DFT results

| compound | symmetry | system | theory | remark | result |
|---|---|---|---|---|---|
| cubic KBaBi | F-43m, #216 | - | DFT (PBEsol) | without LO-TO splitting | highest-frequency Γ mode without LO–TO splitting 110 cm-1 |
| tetragonal BaCuPS4 | I-4, #82 | under biaxial strain of +3% in the (001) plane | PET-OMAD-S (machine-learned potential) | - | V/N 25.4 Å3/atom |
| FeRhPd | P4/nmm | - | SCAN+rVV10 | - | electronic density of states near the Fermi level (within about 0.2 eV) 0.880 states/eV per atom; spin polarization P close to the Fermi level -16.57 %; largest on-site spin moment 3.207 Bohr magnetons |
| monoclinic BaSi4O9 | C2, #5 | - | r2SCAN+rVV10 | - | electron band mass 0.70 m0 |
| monoclinic GeH2Cl2 | C2/m, #12 | - | HSE06 hybrid DFT | - | electron band mass 0.52 m0 |
| cubic Mo15Co | Pm-3m, #221 | +1.5% axial strain along [111] at fixed cross-section | DFT (PBEsol) | - | total magnetic moment per atom 0.10 μ_B/atom |
| inverse Heusler Fe2CoGe | - | - | PBEsol+SOC | - | electronic density of states near the Fermi level (within about 0.2 eV) 0.496 states/eV per atom; largest on-site spin moment 2.628 Bohr magnetons; maximum absolute m_orb over all atomic sites 0.051 Bohr magnetons |
| MgGaAlSe2STe | P1 | - | HSE06 hybrid DFT | - | formation energy from the elements -0.96 eV atom⁻¹ |
| trigonal CaMg5As4 | P-3m1, #164 | - | DFT (PBEsol) | doubtful | average ε∞ 10.03; static refractive index n(0) averaged over directions 3.167 |
| orthorhombic ordered In0.5Al0.5P0.25As0.75 | Cmmm, #65 | - | PET-MAD-S 1.6 (machine-learned potential) | - | formation energy from the elements -0.15 eV atom⁻¹ |
| rhombohedral HgPtF6 | R-3, #148 | - | r2SCAN meta-GGA | - | electron band mass 1.90 m0 |
| monoclinic Cs2Hg2Te3 | C2/m, #12 | - | evGW0@PBEsol | - | theoretical lowest direct bandgap 1.075 eV |
| orthorhombic Na2PtS2 | Immm, #71 | uniaxially strained by -0.8% along [010] | DFT (PBEsol) | - | directional harmonic mean hole mass ⟨1/mh*⟩⁻¹ 1.083 m0; strain energy 0.358 meV per atom; uniaxial tensile stress (negative in compression) -0.581 GPa |
| tetragonal Zr2Co3NiSi4 | P-4m2, #115 | - | DFT (PBEsol) | - | compression modulus 190 GPa |
| monoclinic Hf4CoNi3Si4 | Pm, #6 | - | r2SCAN meta-GGA | - | theoretical E_gap 0.00 eV |
| trigonal HfTi3MoSe10 | P3m1, #156 | - | DFT-LDA | doubtful: it includes the strain energy of another functional's geometry | formation energy from the elements -1.05 eV atom⁻¹ |
| 1T-hafnium ditelluride | - | uniaxially strained by +0.8% along [11-20] | r2SCAN+rVV10 | - | electronic density of states near the Fermi level (within about 0.2 eV) 0.157 states/eV per atom; average Fermi velocity 3.568 10⁵ m/s |
| monoclinic In3AsSb2 | Cm, #8 | uniaxially strained by -0.8% along [010] | DFT (PBEsol) | - | d_max from In to its first coordination shell 3.853 angstrom |
| tetragonal CuGa2PS2 | I-4m2, #119 | uniaxially strained by +1.5% along [001] | DFT-LDA | - | electron band mass 0.10 m0 |
| tetragonal Zr2FeIr2CoAl2 | P-4m2, #115 | - | r2SCAN meta-GGA | - | electronic density of states near the Fermi level (within about 0.2 eV) 0.156 states/eV per atom; spin polarization P close to the Fermi level 71.96 %; largest on-site spin moment 1.361 Bohr magnetons |
| tetragonal CaFeNiSi2 | I-4m2, #119 | - | HSE06 hybrid DFT | - | GH 91.35 GPa; E_VRH 217.5 GPa; elastic tensor component C11 260.3 GPa; elastic tensor component C12 60.40 GPa; elastic tensor component C13 63.41 GPa; elastic tensor component C33 175.3 GPa |
| Ti4FeCo3 | P4/mmm | - | DFT (PBEsol) | - | V/N 12.6 Å3/atom |
| monoclinic Zr7PtSi8 | Cm, #8 | - | HSE06 hybrid DFT | - | theoretical E_gap 0.00 eV |
| cubic Cs2ThI6 | Fm-3m, #225 | - | PET-OMat-S (machine-learned potential) | - | V/N 52.6 Å3/atom |